First-principles data

The reaction Si-C + H2O → Si-OH + H-C of one molecule with one Si-C bond in amorphous SiBCN with 8% H (modelled as Si28B24N54C8H10) (at one 1.81 Å bond picked as typical, with the attacked Si bonded to 2 N and 2 C, and the leaving C to 2 B and 2 Si at angles of 81°, 104° and 132° to the bond) was studied in r2SCAN on r2SCAN+rVV10 geometries (remark: the same calculation in r2SCAN+rVV10 missed its lab check on reaction energies; the glass is a bond-switching model; other bonds change too; this glass's gap and easiest reactions may be those of defects; the attacked bond doesn't fully break), where its energy of reaction from the separated gas molecule and glass, negative when energetically favored equals 2.37 eV. The reaction Hf(NEtMe)4 → C12H31HfN4* + H* (by C-H scission; Hf(NEtMe)4 = tetrakis(ethylmethylamido)hafnium) at a full inhibitor layer of acetylacetone (enol) (bound by Hacac → C5H7O2* + ½ H2; 2.7 per nm²) on Cu(111) (clean surface) (1.48 nm² supercell) was studied in r2SCAN+rVV10 (remark: not checked against measurements; a product has no bond to the surface, and might desorb; the inhibitors move aside, over an unknown barrier), where its reaction energy to the adsorbed products, relative to the separated reactants equals 0.35 eV. PF₂* dissociation to PF* + F* over the hexagonal MoSi₂(101̄1) surface with Si termination was studied in r2SCAN+rVV10//rev-vdW-DF2 (remark: not checked against measurements; the surface itself rearranges), where its reaction energy relative to isolated adsorbed species, without coadsorbate interactions equals -0.31 eV. Within RPBE//r2SCAN+rVV10, the reaction MeSH → SMe* + H* (by S-H scission; MeSH = methanethiol) on bare Mo(110) (1.12 nm² cell) (remark: not checked against measurements) is found to have a reaction energy to the adsorbed products, relative to the separated reactants of -2.41 eV. The reaction Ga (second layer) + Ge (top layer) → Ga (top layer) + Ge (second layer) (direct exchange between the top two layers; the two bonded atoms swap places directly, with no adatom or vacancy to help) on clean Si(001)-2×1, with its top layer of Ge (2.36 nm² cell) was studied in HSE06-D3(BJ)//r2SCAN+rVV10 (remark: not checked against measurements), where its E_rxn to the product, at the best site located equals -0.50 eV. Within RPBE//r2SCAN+rVV10, the etch step HF(g) → F (on 1 Hf) + H (on 1 O) (HF splitting its H-F bond, starting over Hf and O) on fluorinated monoclinic HfO2(001), with 7.6 bridging F per nm² (1.06 nm² surface cell) (remark: not checked against measurements; the surface is metastable, as it has a lower form) is found to have a ΔE_rxn (separated reactants → product) of -0.98 eV. the splitting of CHCCH* into CHC* and CH* on the TaSi₂(101̄2) surface with silicon as the outermost layer was studied in r2SCAN+rVV10//rev-vdW-DF2 (remark: not checked against measurements; the surface itself rearranges), where its reaction energy relative to isolated adsorbed species, without coadsorbate interactions equals -0.33 eV. the step in which adsorbed CH₃C(O)CC(CH₃)O and adsorbed O react to give adsorbed CH₃C(O)CC(CH₂)O and adsorbed OH on Ir(211) was studied in optB88-vdW//rev-vdW-DF2 (remark: not checked against measurements), where its reaction energy relative to isolated adsorbed species, without coadsorbate interactions equals 0.28 eV. SiH₂Cl* dissociation to SiH₂* + Cl* on the CoSi₂(110) surface exposing both Co and Si was studied in rev-vdW-DF2 (remark: not checked against measurements), where its reaction energy relative to isolated adsorbed species, without coadsorbate interactions equals 0.01 eV. the reaction Co(CH2CHCH2)(CO)* → Co(CO)* + CH2CHCH2* on Co/Si-terminated CoSi(100) precovered with 12.8 Si per nm² (1.17 nm² cell) was studied in rev-vdW-DF2 (remark: this method puts whole depositions too far uphill; the surface itself rearranges), where its reaction energy relative to isolated adsorbed species, without coadsorbate interactions equals -0.74 eV. The reaction O-H* + HfCl4 → O-HfCl3* + HCl on amorphous Ta₂O₅ surface bearing 4.7 OH groups per nm² (1.27 nm² supercell) was studied in optB88-vdW//r2SCAN+rVV10 (remark: not checked against measurements; one patch of a glass that a learned potential made; other bonds change too; the slab has a lower form), where its reaction energy from the separated reactants to the separated products equals -1.43 eV and its E_des of the gaseous product equals 0.33 eV. CH₃N(C)CH₂CH₂N(C)CH₂* → CH₃N(C)CH₂CH₂NC* + CH₂* on Al/Co-terminated CoAl(110) was studied in RPBE//rev-vdW-DF2 (remark: not checked against measurements), where its reaction energy relative to isolated adsorbed species, without coadsorbate interactions equals -0.67 eV. dissociation of adsorbed N₂ into 2 adsorbed N atoms on Ru(0001) at a F precoverage of 11.8 nm⁻² (surface cell area 1.02 nm²) was studied in optB88-vdW//rev-vdW-DF2 (remark: not checked against measurements), where its reaction energy relative to isolated adsorbed species, without coadsorbate interactions equals 0.20 eV. Within r2SCAN+rVV10//rev-vdW-DF2, the reaction H₂O* + Cl* → HCl* + OH* on the Al/Ni-terminated NiAl(110) surface (remark: not checked against measurements) is found to have a reaction energy relative to isolated adsorbed species, without coadsorbate interactions of 0.79 eV. Within r2SCAN+rVV10, the reaction C4H11O2Si* + H* → C4H10 + H2O2Si* at a full inhibitor layer of butyltrihydroxysilane (bound by Si(nBu)(OH)3 + H* → SiC4H11O2* + H2O; 2.8 per nm²) on amorphous SiO₂ surface bearing 4.1 OH groups per nm² (1.45 nm² supercell) (remark: this method missed its lab check on layers' densities and losses; one patch of a glass that a learned potential made; the slab has a lower form) is found to have a reaction energy ΔE, products in the adsorbed state of -0.99 eV, a ΔE_rxn to the separated products of -0.61 eV and an E_des of the gaseous product of 0.38 eV. Within RPBE//rev-vdW-DF2, the elementary step MoN(CO)* → MoN* + CO* on the Mo/N termination of β-Mo₂N(001) (remark: this method puts whole depositions too far uphill) is found to have a reaction energy relative to isolated adsorbed species, without coadsorbate interactions of 0.30 eV.